DFT results

| Crystal | Symmetry | System | Method | Result |
|---|---|---|---|---|
| NiPd₃ | I4/mmm, #139 | - | PBEsol+SOC | net magnetic moment 0.42 μB/atom |
| ZrPdSn | P63/mmc | (11-20) surface, 9.3 Å film | r2SCAN+D3(BJ) | density of states within about 0.2 eV of the Fermi level 0.692 states/eV per atom |
| In₅N₃As₂(112̄0) surface | R3̄m, #166 | t_film = 6.9 Å | PET-OMat-S (machine-learned potential) | surface energy 0.40 J/m2 |
| ZnYPS | - | selenium on the sulfur site in a sheet, site fraction 1/8 | DFT-PBEsol | ionization energy 6.22 eV |